Calculated properties

Compound	Symmetry	Case	Method	Remark	Result
adlayer of MeCp on Al-terminated D023-ZrAl3(110)	-	2.45 nm² cell	optB88-vdW//rev-vdW-DF2	not checked against measurements	mean formation energy per adsorbate (0.4 per nm², against CH4(g) and H2(g)) 5.22 eV; mean formation energy per adsorbate (0.8 per nm², against CH4(g) and H2(g)) 5.25 eV; mean formation energy per adsorbate (1.2 per nm², against CH4(g) and H2(g)) 5.23 eV; mean formation energy per adsorbate (1.6 per nm², against CH4(g) and H2(g)) 5.23 eV; mean formation energy per adsorbate (2.0 per nm², against CH4(g) and H2(g)) 5.24 eV; mean formation energy per adsorbate (2.4 per nm², against CH4(g) and H2(g)) 5.29 eV
Ga dangling bond back-bonded to three N atoms near the Al$_2$SiO$_5$/GaN(0001) interface	-	0.9 Å into the GaN from interface 1, the Ga face, (0001), of GaN against Al2SiO5, total charge 0, reaction: among the atoms of Ga• + H2, a step that breaks H-H and forms Ga-H	r²SCAN + transition-state theory with a kT/h prefactor	one path at one site in one model; a more direct path may be much lower; not checked against measurements	log10 of the zero-point-corrected forward rate per second (at 125 °C) 7.2; log10 of the zero-point-corrected forward rate per second (at 400 °C) 9.8
4H-silicon carbide	P6$_3$mc, no. 186	substitutional sulfur impurity at the carbon site neighboring a vacant silicon site ($\mathrm{S_{C}}$–$\mathrm{Vac_{Si}}$), on the hexagonal site of C and the quasi-cubic site of Si, net spin 1 μB at charge -1 and 0 μB at charge -2	HISS	such values missed their lab check	relaxation energy (charge -1, from the geometry of charge -2) 0.47 eV; Huang Rhys factor (charge -1, from the geometry of charge -2) 6.3; effective phonon energy (charge -1, along the -1/-2 configuration coordinate) 68 meV; relaxation energy (charge -2, from the geometry of charge -1) 0.47 eV; Huang Rhys factor (charge -2, from the geometry of charge -1) 6.2; effective phonon energy (charge -2, along the -1/-2 configuration coordinate) 71 meV
fluorinated α-Al$_2$O$_3$ (0001) surface with an F coverage of 10.2 nm⁻²	-	ligand transfer F* + BBr3 → Br* + BFBr2, which hands Br to a top Al atom (originally bonded to 2 O and 2 F), 1.37 nm² cell	ωB97M-V//r²SCAN+rVV10	r2SCAN+rVV10 missed its lab check on barriers; no saddle was found; the starting site has a lower form	overall barrier (largest rise from any state to a later one, desorption included) 0.49 eV
O_i point defect near the interface of a-Al$_2$O$_3$ on a-SiO$_2$	-	4.7 Å into the amorphous Al2O3 from interface 1, bonded to 2 Al + 1 O at charge +1, bonded to 3 Al at charge -2	HSE06	one site in one model; includes a wider rearrangement of the stack; the defect moves or rebonds away from this site; not converged with the cell's size; its depth differs with its charge; this method missed its lab check	transition level above valence band of amorphous Al2O3 (0/-2) 1.89 eV; transition level below conduction band of amorphous Al2O3 (0/-2) 3.55 eV; transition level above valence band of amorphous SiO2 (0/-2) 2.40 eV; transition level below conduction band of amorphous SiO2 (0/-2) 5.07 eV
gaseous Sb(NMe2)3	-	name: tris(dimethylamido)antimony	G0W0@ωB97X-D3(BJ)//ωB97X-D3(BJ)	not checked against measurements	binding energy of occupied level 20 (counted from the highest, with levels of like energy grouped) 27.2 eV
amorphous gallium zinc oxide with an atomic Ga:Zn ratio of 1:1	-	O atom (bonded to 2 Ga and 1 Zn; 2.72 Å from the defect) at an O vacancy holding one H (charge -1; as H on metal; the missing O was bonded to 2 Ga and 2 Zn; nearest metals Ga at 1.1 Å, Ga at 1.7 Å, Zn at 2.3 Å, Zn at 2.4 Å and Zn at 3.5 Å)	LAK on r²SCAN geometries	such values missed their lab check; a learned potential made the glass; metals trap two of the electrons	quadrupole coupling C_Q of ¹⁷O 5.41 MHz
intact Si–O bond near the interface between Si$_4$O$_5$N$_2$ and Si(001)	-	1.4 Å into the amorphous Si4O5N2 from interface 1, total charge 0, reaction: among the atoms of Si-O + H2O, a step that breaks O-H and forms Si-O and O-H	r²SCAN+rVV10	one path at one site in one model; a more direct path may be much lower; not checked against measurements	energy of the transition state relative to the neutral site alone and H2O in the gas 1.37 eV
surface reaction CHCHCHCHCCH_ads → CHCCHCHCHC_ads + H_ads on single-crystal Cu(111)	-	-	rev-vdW-DF2	-	C-H distance in the transition state (breaking bond) 1.80 Å; magnitude of the transition state's imaginary frequency (rigid slab) 662 cm-1; net Bader charge on the adsorbate in the transition state -1.20 e; zero-point correction to the forward barrier -0.10 eV
monoclinic hafnium oxide	P2$_1$/c, no. 14	substitutional sulfur impurity at the oxygen site neighboring a substitutional strontium impurity at the hafnium site ($\mathrm{S_{O}}$–$\mathrm{Sr_{Hf}}$), charge +2, at a 3-fold site of O, C1 symmetry, atom: the defect's S, with 2 O, 4 Hf and 1 Sr as neighbours	HSE06 at r²SCAN's lattice	-	single-atom (Einstein) wavenumber (stiffest axis, with all other atoms held) 566 cm-1
SiHCl$_3$ on the hydroxylated (0001) surface of hexagonal La$_2$O$_3$ carrying 10.0 OH groups per nm²	-	coverage 0.83 per nm², intact	RPBE-D3//r²SCAN+rVV10	not checked against measurements; one of several forms of this termination; the surface is metastable, as it has a lower form; at best metastable, as a reacted form is lower in r2SCAN+rVV10	adsorption energy (negative if bound) -1.83 eV
tetragonal strontium titanate	-	substitutional silver impurity at the titanium site ($\mathrm{Ag_{Ti}}$), charge 0, spin 1/2, about C1 symmetry, nucleus: O with 1 Ag at 1.97 Å, 1 Ti at 2.02 Å and 3 Sr at 2.59 to 2.83 Å, 1.97 Å from the atom with the most spin	DD-PBE0 on HSE06 geometries	this charge is never the stable one; some of the distortion may be the host's own	isotropic ¹⁷O hyperfine coupling a -13.1 MHz; axial ¹⁷O hyperfine coupling b (A∥ = a + 2b) -6.99 MHz; quadrupole coupling eQVzz/h of ¹⁷O -9.45 MHz; net spin on the atom (in its Voronoi cell) 0.038 electrons
additional niobium atom in the amorphous Ti$_{35}$Al$_{15}$N$_{50}$ matrix	-	relaxed from the largest voids, mean over sites	r2SCAN	a learned potential made the glass	Bader charge of Nb (at the easiest hop's saddle) 1.41 e; Bader volume of Nb (at the easiest hop's saddle) 14.6 Å³; magnetic moment of Nb (at the easiest hop's saddle) 0.1 μB; distance from Nb to its nearest atom (at the easiest hop's saddle) 2.08 Å
gaseous Sn(tBu)(NMe2)3	-	name: (tert-butyl)tris(dimethylamido)tin	binary-encounter-Bethe (BEB) theory on G0W0 levels//ωB97X-D3(BJ)	not checked against measurements	electron energy at the peak of the ionization cross section 71 eV
aqueous reaction between the NH$_2$O⁻ anion and SiF$_3$-CH$_2$SiH$_3$ (a cluster analogue of SiC or SiCO) that breaks the Si–C linkage	-	3 further explicit waters, etchant at 1 mol/L, associative path	ωB97M-V/C-PCM//B3LYP-D4	this method missed its lab check	Gibbs energy of the fourth transition state relative to the separated reactants (H transfer, 25 °C) 62.8 kJ/mol; Gibbs energy of the fourth intermediate relative to the separated reactants (adduct, 25 °C) -39.2 kJ/mol; Gibbs energy of the fifth transition state relative to the separated reactants (Si-C breaks and H transfer, 25 °C) 34.2 kJ/mol; Gibbs energy of the product complex relative to the separated reactants (25 °C) -145.2 kJ/mol
β-Ga2O3	C2/m	Co on Ga's site, on the Ga site with 6 O neighbours at a mean 2.00 Å, net spin 2 μB at charge 0 and 3 μB at charge -1, in a metastable form at charge 0	HSE06 + one-dimensional multiphonon theory	a lower electronic state was found; other routes probably dominate; depends on where the coupling is taken; such values missed their lab check badly, and real capture can be far faster	direct multiphonon capture cross-section at 300 K (electron capture at charge 0) 9e-19 cm²; direct multiphonon capture cross-section at 150 K (electron capture at charge 0) 7.7e-19 cm²; direct multiphonon capture cross-section at 450 K (electron capture at charge 0) 1.2e-18 cm²; direct multiphonon capture coefficient at 300 K (electron capture at charge 0) 2e-11 cm³/s; activation energy of the capture cross-section near 300 K (electron capture at charge 0) 0.02 eV